Relaxed structures from a DFT study of SiH3SiH2SiH2 adsorbed on Si-terminated NiSi2(111) precovered with 8.7 Cl per nm²

They can include metastable forms and reference structures, such as a clean host or a free molecule. Learned potentials proposed many of the starting structures, and made any amorphous part.

A slab (Cl10H7Ni36Si75), relaxed in rev-vdW-DF2 with the first 54 atoms held:
128
Lattice="11.5344 0 0 -5.7672 9.9891 0 0 0 30" pbc="T T F"
Si 0 2.22 6
Si 3.845 2.22 6
Si 7.69 2.22 6
Si -1.922 5.55 6
Si 1.922 5.55 6
Si 5.767 5.55 6
Si -3.845 8.879 6
Si 0 8.879 6
Si 3.845 8.879 6
Ni 1.922 1.11 6.785
Ni 5.767 1.11 6.785
Ni 9.612 1.11 6.785
Ni 0 4.44 6.785
Ni 3.845 4.44 6.785
Ni 7.69 4.44 6.785
Ni -1.922 7.769 6.785
Ni 1.922 7.769 6.785
Ni 5.767 7.769 6.785
Si 0 0 7.57
Si 3.845 0 7.57
Si 7.69 0 7.57
Si -1.922 3.33 7.57
Si 1.922 3.33 7.57
Si 5.767 3.33 7.57
Si -3.845 6.659 7.57
Si 0 6.659 7.57
Si 3.845 6.659 7.57
Si 1.922 1.11 9.139
Si 5.767 1.11 9.139
Si 9.612 1.11 9.139
Si 0 4.44 9.139
Si 3.845 4.44 9.139
Si 7.69 4.44 9.139
Si -1.922 7.769 9.139
Si 1.922 7.769 9.139
Si 5.767 7.769 9.139
Ni 0 0 9.924
Ni 3.845 0 9.924
Ni 7.69 0 9.924
Ni -1.922 3.33 9.924
Ni 1.922 3.33 9.924
Ni 5.767 3.33 9.924
Ni -3.845 6.659 9.924
Ni 0 6.659 9.924
Ni 3.845 6.659 9.924
Si 0 2.22 10.709
Si 3.845 2.22 10.709
Si 7.69 2.22 10.709
Si -1.922 5.55 10.709
Si 1.922 5.55 10.709
Si 5.767 5.55 10.709
Si -3.845 8.879 10.709
Si 0 8.879 10.709
Si 3.845 8.879 10.709
Si -1.894 3.317 12.304
Si 1.966 3.309 12.292
Si 5.803 3.334 12.289
Si 0.026 6.621 12.281
Si 3.88 6.639 12.293
Si -3.822 6.664 12.279
Si -5.737 9.96 12.293
Si -1.881 9.966 12.268
Si 1.949 9.965 12.305
Ni 3.898 2.198 13.025
Ni 0.025 8.821 12.999
Ni -3.796 8.884 13.022
Ni 0.059 2.193 13.058
Ni 7.702 2.224 13.063
Ni 1.969 5.517 13.051
Ni -1.923 5.551 13.051
Ni 5.808 5.557 13.055
Ni 3.886 8.836 13.062
Si 5.791 1.047 13.842
Si 9.64 1.084 13.754
Si 0.007 4.442 13.773
Si 3.907 4.412 13.814
Si 1.953 7.737 13.85
Si 1.987 1.092 13.883
Si 7.708 4.441 13.92
Si -1.911 7.755 13.935
Si 5.844 7.77 13.911
Si 3.9 2.144 15.429
Si 0.044 8.755 15.366
Si -3.746 8.941 15.409
Si 7.684 2.12 15.509
Si 0.015 2.201 15.491
Si 1.983 5.523 15.492
Si -1.956 5.577 15.506
Si 5.842 5.585 15.491
Si 3.897 8.776 15.526
Ni 9.628 1.034 15.973
Ni -0.005 4.447 15.991
Ni 3.934 4.401 16.049
Ni 5.786 0.924 16.105
Ni 1.95 7.702 16.131
Ni 1.916 1.175 16.166
Ni 7.687 4.308 16.192
Ni 5.902 7.799 16.199
Ni -1.904 7.799 16.273
Si 11.491 0.014 16.935
Si 5.717 3.119 16.912
Si -1.845 3.224 16.866
Si 1.924 3.437 16.876
Si 0.001 6.597 17.004
Si 3.937 6.595 17.005
Si 1.979 9.914 16.951
Si -3.798 7.351 17.6
Si -1.238 9.619 17.577
Cl 2.848 0.793 18.233
Cl 7.616 5.284 18.256
Cl -1.722 3.158 18.931
Cl 1.941 3.683 18.947
Cl 8.111 0.224 18.968
Cl -0.143 0.359 18.976
Cl 5.604 2.925 18.986
Cl -0.232 6.175 19.026
Si 3.821 6.788 19.386
Cl -0.59 9.291 19.521
Cl -3.795 7.969 19.608
H 4.347 8.17 19.567
H 2.358 6.815 19.683
H 6.282 5.243 20.881
Si 4.834 5.529 21.084
H 4.087 4.265 21.357
H 5.444 8.248 22.597
Si 4.589 7.052 22.862
H 3.166 7.493 22.964
H 4.997 6.437 24.161

A slab (Cl10H7Ni36Si75), relaxed in rev-vdW-DF2 with the first 54 atoms held:
128
Lattice="11.5344 0 0 -5.7672 9.9891 0 0 0 30" pbc="T T F"
Si 0 2.22 6
Si 3.845 2.22 6
Si 7.69 2.22 6
Si -1.922 5.55 6
Si 1.922 5.55 6
Si 5.767 5.55 6
Si -3.845 8.879 6
Si 0 8.879 6
Si 3.845 8.879 6
Ni 1.922 1.11 6.785
Ni 5.767 1.11 6.785
Ni 9.612 1.11 6.785
Ni 0 4.44 6.785
Ni 3.845 4.44 6.785
Ni 7.69 4.44 6.785
Ni -1.922 7.769 6.785
Ni 1.922 7.769 6.785
Ni 5.767 7.769 6.785
Si 0 0 7.57
Si 3.845 0 7.57
Si 7.69 0 7.57
Si -1.922 3.33 7.57
Si 1.922 3.33 7.57
Si 5.767 3.33 7.57
Si -3.845 6.659 7.57
Si 0 6.659 7.57
Si 3.845 6.659 7.57
Si 1.922 1.11 9.139
Si 5.767 1.11 9.139
Si 9.612 1.11 9.139
Si 0 4.44 9.139
Si 3.845 4.44 9.139
Si 7.69 4.44 9.139
Si -1.922 7.769 9.139
Si 1.922 7.769 9.139
Si 5.767 7.769 9.139
Ni 0 0 9.924
Ni 3.845 0 9.924
Ni 7.69 0 9.924
Ni -1.922 3.33 9.924
Ni 1.922 3.33 9.924
Ni 5.767 3.33 9.924
Ni -3.845 6.659 9.924
Ni 0 6.659 9.924
Ni 3.845 6.659 9.924
Si 0 2.22 10.709
Si 3.845 2.22 10.709
Si 7.69 2.22 10.709
Si -1.922 5.55 10.709
Si 1.922 5.55 10.709
Si 5.767 5.55 10.709
Si -3.845 8.879 10.709
Si 0 8.879 10.709
Si 3.845 8.879 10.709
Si 7.721 0.004 12.28
Si -1.897 3.3 12.29
Si 1.95 3.308 12.307
Si 5.777 3.304 12.27
Si 7.698 6.637 12.291
Si 0.03 6.652 12.306
Si 3.862 6.661 12.289
Si -5.749 9.967 12.291
Si -1.891 9.954 12.284
Ni 3.872 2.162 13.001
Ni 7.703 2.225 13.019
Ni 5.771 5.526 13.025
Ni 3.862 8.886 13.048
Ni 0.017 2.176 13.064
Ni -1.92 5.526 13.054
Ni 1.964 5.555 13.068
Ni -3.832 8.849 13.054
Ni 0.057 8.883 13.058
Si 0.027 4.411 13.752
Si 3.878 4.377 13.842
Si 5.761 7.744 13.809
Si -1.873 7.772 13.766
Si 1.95 1.079 13.856
Si 5.818 1.1 13.932
Si 9.597 1.108 13.911
Si 7.69 4.422 13.879
Si 1.968 7.772 13.919
Si 3.889 2.097 15.371
Si 7.686 2.279 15.405
Si 5.803 5.467 15.427
Si 0.042 2.114 15.532
Si 2.023 5.448 15.515
Si -1.842 5.531 15.488
Si -3.813 8.857 15.495
Si 0.128 8.911 15.515
Si 3.866 8.908 15.484
Ni 0.078 4.362 15.971
Ni 5.774 7.726 16.042
Ni -1.823 7.781 15.984
Ni 1.988 1.044 16.138
Ni 3.922 4.254 16.106
Ni 9.577 1.131 16.197
Ni 7.793 4.501 16.161
Ni 2.023 7.638 16.19
Ni 5.847 1.145 16.27
Si -1.79 3.335 16.93
Si 3.992 6.453 16.905
Si 0.024 6.556 16.853
Si -3.759 6.762 16.852
Si 1.959 3.257 16.951
Si -1.827 9.934 16.995
Si 5.767 9.915 17.023
Si 7.739 0.694 17.599
Si 5.181 2.966 17.576
Cl 6.86 4.137 18.232
Cl 2.089 8.616 18.256
Cl -0.113 6.487 18.918
Cl -3.732 7.018 18.923
Cl 1.594 3.555 18.968
Cl -1.683 3.676 18.97
Cl 4.103 6.265 18.98
Cl -1.586 9.512 19.016
Si 0.123 0.099 19.409
Cl 4.531 2.642 19.521
Cl 7.724 1.315 19.603
H -0.406 1.482 19.577
H 1.59 0.136 19.687
H 3.444 8.5 20.897
Si 4.876 8.84 21.136
H 5.984 5.786 21.275
Si 6.115 7.059 22.041
H -3.979 7.452 22.101
H 4.897 9.911 22.192
H 5.628 6.833 23.436

A slab (Cl10H7Ni36Si75), relaxed in rev-vdW-DF2 with the first 54 atoms held:
128
Lattice="11.5344 0 0 -5.7672 9.9891 0 0 0 30" pbc="T T F"
Si 0 2.22 6
Si 3.845 2.22 6
Si 7.69 2.22 6
Si -1.922 5.55 6
Si 1.922 5.55 6
Si 5.767 5.55 6
Si -3.845 8.879 6
Si 0 8.879 6
Si 3.845 8.879 6
Ni 1.922 1.11 6.785
Ni 5.767 1.11 6.785
Ni 9.612 1.11 6.785
Ni 0 4.44 6.785
Ni 3.845 4.44 6.785
Ni 7.69 4.44 6.785
Ni -1.922 7.769 6.785
Ni 1.922 7.769 6.785
Ni 5.767 7.769 6.785
Si 0 0 7.57
Si 3.845 0 7.57
Si 7.69 0 7.57
Si -1.922 3.33 7.57
Si 1.922 3.33 7.57
Si 5.767 3.33 7.57
Si -3.845 6.659 7.57
Si 0 6.659 7.57
Si 3.845 6.659 7.57
Si 1.922 1.11 9.139
Si 5.767 1.11 9.139
Si 9.612 1.11 9.139
Si 0 4.44 9.139
Si 3.845 4.44 9.139
Si 7.69 4.44 9.139
Si -1.922 7.769 9.139
Si 1.922 7.769 9.139
Si 5.767 7.769 9.139
Ni 0 0 9.924
Ni 3.845 0 9.924
Ni 7.69 0 9.924
Ni -1.922 3.33 9.924
Ni 1.922 3.33 9.924
Ni 5.767 3.33 9.924
Ni -3.845 6.659 9.924
Ni 0 6.659 9.924
Ni 3.845 6.659 9.924
Si 0 2.22 10.709
Si 3.845 2.22 10.709
Si 7.69 2.22 10.709
Si -1.922 5.55 10.709
Si 1.922 5.55 10.709
Si 5.767 5.55 10.709
Si -3.845 8.879 10.709
Si 0 8.879 10.709
Si 3.845 8.879 10.709
Si 1.946 3.311 12.304
Si 5.807 3.319 12.293
Si 9.618 3.309 12.279
Si -3.811 6.641 12.293
Si 0.013 6.626 12.289
Si 3.877 6.648 12.305
Si -5.721 9.985 12.281
Si -1.882 9.961 12.293
Si 1.964 9.964 12.269
Ni -0.004 2.22 13.05
Ni 7.71 2.176 13.021
Ni 0.047 8.843 13.025
Ni 3.908 8.885 13
Ni 3.897 2.183 13.058
Ni -1.911 5.512 13.053
Ni 1.923 5.535 13.064
Ni 5.824 5.536 13.06
Ni -3.792 8.855 13.051
Si 1.922 1.103 13.769
Si 3.881 4.43 13.753
Si -1.867 7.73 13.819
Si 1.99 7.778 13.844
Si 5.815 1.063 13.88
Si 9.629 1.105 13.933
Si 0.004 4.424 13.918
Si 7.726 4.374 13.911
Si 5.813 7.757 13.852
Si 7.686 2.105 15.406
Si 0.098 8.869 15.428
Si 3.978 8.898 15.368
Si -0.045 2.236 15.505
Si 3.868 2.218 15.49
Si -1.92 5.474 15.489
Si 2.004 5.603 15.51
Si 5.884 5.557 15.53
Si -3.788 8.839 15.495
Ni 1.91 1.114 15.985
Ni 3.917 4.464 15.972
Ni -1.84 7.716 16.056
Ni 2.096 7.842 16.109
Ni 5.847 7.777 16.133
Ni 5.711 1.085 16.162
Ni 7.73 4.311 16.198
Ni 0.107 4.509 16.189
Ni 9.594 1.075 16.269
Si 2.048 3.319 16.861
Si 5.734 3.361 16.933
Si 0.159 6.808 16.917
Si -2.013 9.942 16.864
Si 0.055 0.031 17.003
Si -3.732 6.609 17.034
Si 3.944 6.646 16.951
Si 9.032 2.937 17.589
Si 2.583 9.578 17.577
Cl 6.497 0.457 18.231
Cl -0.784 4.088 18.249
Cl 2.164 3.263 18.928
Cl -2.235 9.852 18.932
Cl 0.296 0.448 19.025
Cl 5.391 3.279 18.973
Cl 3.908 6.186 18.97
Cl 0.275 6.98 18.995
Si 7.595 6.64 19.43
Cl 3.187 9.177 19.521
Cl 8.505 2.609 19.594
H 6.649 7.781 19.617
H 6.844 5.377 19.683
H -0.138 4.479 21.083
H -1.531 8.044 21.113
Si -2.393 6.831 21.203
Si -1.189 4.983 22.011
H -3.413 7.107 22.276
H -2.132 3.879 22.351
H -0.528 5.45 23.269

A slab (Cl10H7Ni36Si75), relaxed in rev-vdW-DF2 with the first 54 atoms held:
128
Lattice="11.5344 0 0 -5.7672 9.9891 0 0 0 30" pbc="T T F"
Si 0 2.22 6
Si 3.845 2.22 6
Si 7.69 2.22 6
Si -1.922 5.55 6
Si 1.922 5.55 6
Si 5.767 5.55 6
Si -3.845 8.879 6
Si 0 8.879 6
Si 3.845 8.879 6
Ni 1.922 1.11 6.785
Ni 5.767 1.11 6.785
Ni 9.612 1.11 6.785
Ni 0 4.44 6.785
Ni 3.845 4.44 6.785
Ni 7.69 4.44 6.785
Ni -1.922 7.769 6.785
Ni 1.922 7.769 6.785
Ni 5.767 7.769 6.785
Si 0 0 7.57
Si 3.845 0 7.57
Si 7.69 0 7.57
Si -1.922 3.33 7.57
Si 1.922 3.33 7.57
Si 5.767 3.33 7.57
Si -3.845 6.659 7.57
Si 0 6.659 7.57
Si 3.845 6.659 7.57
Si 1.922 1.11 9.139
Si 5.767 1.11 9.139
Si 9.612 1.11 9.139
Si 0 4.44 9.139
Si 3.845 4.44 9.139
Si 7.69 4.44 9.139
Si -1.922 7.769 9.139
Si 1.922 7.769 9.139
Si 5.767 7.769 9.139
Ni 0 0 9.924
Ni 3.845 0 9.924
Ni 7.69 0 9.924
Ni -1.922 3.33 9.924
Ni 1.922 3.33 9.924
Ni 5.767 3.33 9.924
Ni -3.845 6.659 9.924
Ni 0 6.659 9.924
Ni 3.845 6.659 9.924
Si 0 2.22 10.709
Si 3.845 2.22 10.709
Si 7.69 2.22 10.709
Si -1.922 5.55 10.709
Si 1.922 5.55 10.709
Si 5.767 5.55 10.709
Si -3.845 8.879 10.709
Si 0 8.879 10.709
Si 3.845 8.879 10.709
Si -1.894 3.299 12.307
Si 1.948 3.3 12.309
Si 5.777 3.304 12.285
Si -3.821 6.651 12.292
Si 0.026 6.651 12.285
Si 3.873 6.655 12.29
Si -5.723 9.967 12.291
Si -1.887 9.961 12.277
Si 1.958 9.977 12.268
Ni 7.694 2.198 13.005
Ni -1.902 5.55 13.039
Ni 5.787 5.54 13.036
Ni -3.793 8.86 13.049
Ni 0.055 8.868 13.013
Ni 3.884 8.877 13.045
Ni 0.036 2.17 13.084
Ni 3.874 2.164 13.053
Ni 1.956 5.552 13.051
Si 0.019 4.421 13.755
Si 3.876 4.389 13.771
Si 7.71 4.417 13.809
Si 5.807 7.772 13.81
Si 1.963 1.065 13.924
Si 5.789 1.069 13.934
Si 9.605 1.094 13.883
Si -1.858 7.78 13.895
Si 1.964 7.772 13.88
Si 7.663 2.208 15.38
Si 0.131 8.848 15.39
Si -0.057 2.135 15.548
Si 3.886 2.083 15.51
Si -1.925 5.54 15.482
Si 1.937 5.47 15.481
Si 5.795 5.492 15.475
Si -3.757 8.852 15.489
Si 3.867 8.859 15.465
Ni 3.874 4.331 15.991
Ni -0.026 4.375 15.977
Ni 5.834 7.729 16.042
Ni 7.693 4.395 16.065
Ni 1.852 1.085 16.198
Ni 9.509 1.097 16.174
Ni 1.996 7.625 16.155
Ni -1.805 7.778 16.17
Ni 5.831 1.022 16.273
Si 9.595 3.334 16.946
Si 1.9 3.361 16.865
Si -0.005 6.514 16.932
Si 3.967 6.515 16.861
Si -3.78 6.631 16.93
Si 5.771 3.288 16.98
Si 5.642 9.893 17.004
Si 7.715 0.669 17.588
Si -1.275 9.577 17.604
Cl 2.049 8.603 18.215
Cl 2.657 0.587 18.268
Cl 1.902 3.57 18.928
Cl 4.143 6.464 18.936
Cl 5.408 3.471 19.012
Cl -1.721 3.658 18.976
Cl 0.1 6.281 18.985
Cl -3.767 6.623 19.008
Si 5.485 9.981 19.405
Cl 7.711 1.382 19.535
H -0.148 1.47 19.58
Cl -0.752 9.313 19.618
H 4.066 9.614 19.661
H -3.365 8.887 20.946
Si -4.83 9.017 21.178
H 6.076 5.838 21.419
Si 5.724 7.103 22.125
H 4.239 7.271 22.117
H 0.739 0.113 22.2
H 6.182 7.004 23.544

A slab (Cl10Ni36Si72), relaxed in rev-vdW-DF2 with the first 54 atoms held:
118
Lattice="11.5344 0 0 -5.7672 9.9891 0 0 0 30" pbc="T T F"
Si 0 2.22 6
Si 3.845 2.22 6
Si 7.69 2.22 6
Si -1.922 5.55 6
Si 1.922 5.55 6
Si 5.767 5.55 6
Si -3.845 8.879 6
Si 0 8.879 6
Si 3.845 8.879 6
Ni 1.922 1.11 6.785
Ni 5.767 1.11 6.785
Ni 9.612 1.11 6.785
Ni 0 4.44 6.785
Ni 3.845 4.44 6.785
Ni 7.69 4.44 6.785
Ni -1.922 7.769 6.785
Ni 1.922 7.769 6.785
Ni 5.767 7.769 6.785
Si 0 0 7.57
Si 3.845 0 7.57
Si 7.69 0 7.57
Si -1.922 3.33 7.57
Si 1.922 3.33 7.57
Si 5.767 3.33 7.57
Si -3.845 6.659 7.57
Si 0 6.659 7.57
Si 3.845 6.659 7.57
Si 1.922 1.11 9.139
Si 5.767 1.11 9.139
Si 9.612 1.11 9.139
Si 0 4.44 9.139
Si 3.845 4.44 9.139
Si 7.69 4.44 9.139
Si -1.922 7.769 9.139
Si 1.922 7.769 9.139
Si 5.767 7.769 9.139
Ni 0 0 9.924
Ni 3.845 0 9.924
Ni 7.69 0 9.924
Ni -1.922 3.33 9.924
Ni 1.922 3.33 9.924
Ni 5.767 3.33 9.924
Ni -3.845 6.659 9.924
Ni 0 6.659 9.924
Ni 3.845 6.659 9.924
Si 0 2.22 10.709
Si 3.845 2.22 10.709
Si 7.69 2.22 10.709
Si -1.922 5.55 10.709
Si 1.922 5.55 10.709
Si 5.767 5.55 10.709
Si -3.845 8.879 10.709
Si 0 8.879 10.709
Si 3.845 8.879 10.709
Si -1.898 3.316 12.307
Si 1.962 3.309 12.289
Si 5.8 3.33 12.285
Si 0.021 6.624 12.28
Si 3.88 6.634 12.28
Si -3.822 6.66 12.275
Si -5.738 9.961 12.29
Si -1.888 9.971 12.274
Si 1.945 9.966 12.304
Ni 3.891 2.206 13.035
Ni 1.965 5.518 13.04
Ni 5.809 5.551 13.047
Ni 0.02 8.827 13.007
Ni -3.803 8.88 13.032
Ni 0.051 2.196 13.062
Ni 7.702 2.22 13.069
Ni -1.923 5.543 13.059
Ni 3.886 8.832 13.05
Si 9.636 1.076 13.757
Si 0.013 4.444 13.782
Si 1.95 7.736 13.847
Si 1.981 1.093 13.894
Si 5.782 1.055 13.86
Si 3.908 4.419 13.852
Si 7.699 4.439 13.936
Si -1.914 7.755 13.943
Si 5.842 7.759 13.924
Si 3.879 2.148 15.444
Si 0.042 8.761 15.382
Si -3.761 8.934 15.425
Si 7.662 2.12 15.525
Si -0.002 2.211 15.499
Si 1.972 5.521 15.454
Si -1.969 5.576 15.522
Si 5.837 5.569 15.466
Si 3.898 8.788 15.479
Ni 9.612 1.036 15.976
Ni -0.011 4.459 16.003
Ni 5.765 0.932 16.13
Ni 3.918 4.412 16.1
Ni 1.962 7.704 16.131
Ni 1.883 1.175 16.177
Ni 7.674 4.296 16.212
Ni 5.884 7.778 16.23
Ni -1.906 7.798 16.283
Si -1.856 3.224 16.869
Si 1.915 3.449 16.904
Si 5.694 9.984 16.941
Si 5.689 3.122 16.971
Si 0.02 6.611 17.003
Si 3.91 6.618 16.964
Si 1.974 9.909 16.953
Si -3.795 7.327 17.613
Si -1.266 9.629 17.598
Cl 2.794 0.785 18.232
Cl 7.623 5.267 18.277
Cl -1.675 3.137 18.929
Cl 8.094 0.114 18.982
Cl 11.315 0.191 18.994
Cl 5.571 2.966 19.046
Cl 1.92 3.658 18.972
Cl -0.062 6.26 19.044
Cl -3.761 7.947 19.612
Cl -0.647 9.345 19.555
